Computed values

Task: estimate the HSE06 result for BiScSe3 [R3m, rhombohedral].
Answer: computed Eg 1.51 eV

Task: estimate the r2SCAN result for the (111) Ba2ScIrO6 surface [Fm-3m, cubic].
Answer: surface energy 1.50 J m⁻²